Ti substituting for Ru at the RuAl(110)/N-terminated TiN(111) coincidence interface, most compressed Ru site, solute density 1/1.64 nm⁻², coincidence cell 13:21, twist 11.3°, ε(TiN) = 1.7%, -1.2% | r2SCAN meta-GGA (remark: not checked against measurements; an idealized interface, with no sites tried inside the TiN) | E<sub>seg</sub> vs. substitutional solute in bulk RuAl (E<sub>seg</sub> < 0: segregation favored) -1.68 eV
substitutional Ni on the Ru sublattice at the Σ9 (221)/[1-10] STGB in CsCl-type RuAl, segregation site: most open Ru, boundary area per solute atom = 0.80 nm² | r2SCAN meta-GGA (remark: not checked against measurements) | E<sub>seg</sub> vs. substitutional solute in bulk RuAl (E<sub>seg</sub> < 0: segregation favored) 0.46 eV